[GGA-PBEsol] TiNbMoSi6 (space group P2, no. 3): average volume per atom = 13.8 Å^3/atom
[GGA-PBEsol] 8H-ZnS (space group P63mc), +2.4% biaxial strain in the (0001) plane, other dimensions held: average electron effective mass = 0.16 m0 [experiment: unstrained ZnS (phase not stated): electron mass 0.28 m_e (300 K)]
[GGA-PBE] Co2NiSi6 (space group Fmmm, no. 69): cell length a = 5.367 angstrom, b-axis lattice constant = 5.369 angstrom, c = 16.15 angstrom, ρ = 4.924 g/cc, mean distance to the closest neighbouring atom = 2.314 angstrom
[PBE+D3(BJ)] InTe (space group C2/m, no. 12): ΔEf = -0.27 eV/atom [experiment: InTe (I4/mcm): formation enthalpy -17.2 kcal/mol (298 K)]
[LDA] In3BP2As2 (space group Pmm2, no. 25): ΔEf = -0.02 eV/atom
[optB88-vdW] Sc4YN5 (space group C2/m, no. 12) (remark: doubtful: it includes the strain energy of another functional's geometry): ΔEf = -2.34 eV/atom
[PET-MAD-S 1.6 (machine-learned potential)] Al2AsSb (space group R3m, no. 160): average volume per atom = 26.2 Å^3/atom
[GGA-PBEsol] SiC7 (space group P-43m, no. 215), +1.6% biaxial strain parallel to (001) (remark: without LO-TO splitting): ω_max(Γ) = 1195 cm⁻¹
[MACE-MPA-0 (machine-learned potential)] RbCdScN2 (space group P-4m2) (remark: without LO-TO splitting): ω_max(Γ) = 473 cm⁻¹
[RPBE] RuCo3 (space group Cmmm, no. 65): average volume per atom = 12.1 Å^3/atom
[PBE0@PBE] tetragonal K2SnCl6, +1.5% strain applied along the [001] axis: calculated minimum direct energy gap = 4.886 eV
[optB88-vdW] VReS3Se (space group P3m1, no. 156): average DOS within approximately ±0.2 eV of the Fermi level = 0.730 states/eV per atom, spin polarisation in the vicinity of the Fermi level = -5.41 %, largest atomic spin magnetic moment = 0.532 μB
[MACE-MPA-0 (machine-learned potential)] Ru2CoCu (space group Pmmm, no. 47), +1.5% biaxial strain parallel to (001): average volume per atom = 12.8 Å^3/atom
[HSE06@PBE] KPb2AsF2 (space group P-6m2, no. 187), under 2 GPa pressure: calculated minimum direct energy gap = 1.672 eV
[LDA] HfZrAs3Se (space group P4mm, no. 99), +1% biaxial strain parallel to (110): cell length a = 3.741 angstrom, c = 7.986 angstrom, ρ = 8.519 g/cc, mean distance to the closest neighbouring atom = 2.730 angstrom, minimum first-shell distance around Hf = 2.781 angstrom, first-shell Hf bond distance (max.) = 2.833 angstrom
[GFN1-xTB (tight binding)] CuPt-ordered AlGaAs2: Debye characteristic temperature from elastic data = 297.8 K